Q: What does r2SCAN meta-GGA give for a Cu dopant on a Ni site in tetragonal BNi$_{2}$ (I4/mcm) (site fraction 1/16)?
A: The electronic density of states near the Fermi level (within about 0.4 eV) is 0.576 states/eV per atom.

Task: estimate the DFT (PBEsol) result for a neutral Ge vacancy (site 4 of 5) in Ge5Sn (P3m1) (24-atom cell).
Answer: electronic density of states near the Fermi level (within about 0.4 eV) 0.245 states/eV per atom

Q: What does DFT (PBEsol) give for Zn substituting for Cu (next to 4 Co, 4 Cu and 4 Fe) in Fe2Co3Cu3 (P4mm) (16.7% Zn)?
A: The electronic density of states near the Fermi level (within about 0.4 eV) is 0.841 states/eV per atom, the spin polarization near E$_{F}$ is -47.71 %, the net magnetic moment of the simulation cell (spin only) is 19.33 μ_B and the max. atomic spin moment m$_{s}$ is 2.598 μ_B.

Q: What does DFT-LDA give for trigonal GaIn$_{2}$SeTe$_{2}$ (P3m1)?
A: The electronic density of states near the Fermi level (within about 0.4 eV) is 0.410 states/eV per atom.

Task: estimate the r2SCAN meta-GGA result for a neutral As-site vacancy (site 2 of 2) in trigonal AsPd$_{2}$ (P31m) (supercell of 27 atoms).
Answer: electronic density of states near the Fermi level (within about 0.4 eV) 0.409 states/eV per atom

Q: What does r2SCAN+SOC give for a Hg dopant on a Cu site in hexagonal CaCuP (P6$_{3}$/mmc) (site fraction 1/8)?
A: The electronic density of states near the Fermi level (within about 0.4 eV) is 0.268 states/eV per atom.

Task: estimate the DFT (PBEsol) result for a neutral S-site vacancy (next to 3 Al and 1 Hg) in cubic Al$_{4}$FeHgS$_{8}$ (F$\bar{4}$3m) (supercell of 28 atoms).
Answer: electronic density of states near the Fermi level (within about 0.4 eV) 0.211 states/eV per atom, spin polarization near E$_{F}$ -98.32 %, net magnetic moment of the simulation cell (spin only) 8 μ_B and max. atomic spin moment m$_{s}$ 3.263 μ_B

Q: What does DFT (PBE) give for monoclinic MoReS$_{4}$ (C2/m)?
A: The electronic density of states near the Fermi level (within about 0.4 eV) is 0.413 states/eV per atom.

Q: What does rev-vdW-DF2 give for monoclinic CGeSi$_{9}$Sn (Cm)?
A: The electronic density of states near the Fermi level (within about 0.4 eV) is 0.112 states/eV per atom.

Q: What does DFT (PBEsol) give for trigonal N$_{4}$Nb$_{2}$TiV (P$\bar{3}$m1)?
A: The electronic density of states near the Fermi level (within about 0.4 eV) is 0.535 states/eV per atom.

Q: What does DFT-LDA give for Ta5NbN3 (Cm)?
A: The electronic density of states near the Fermi level (within about 0.4 eV) is 0.375 states/eV per atom.

Task: estimate the r2SCAN+rVV10 result for a neutral Co-on-Fe antisite in tetragonal Co$_{2}$FeNi$_{4}$Pt (P$\bar{4}$m2) (supercell of 32 atoms).
Answer: electronic density of states near the Fermi level (within about 0.4 eV) 0.806 states/eV per atom, spin polarization near E$_{F}$ -64.16 %, net magnetic moment of the simulation cell (spin only) 38.8 μ_B and max. atomic spin moment m$_{s}$ 2.982 μ_B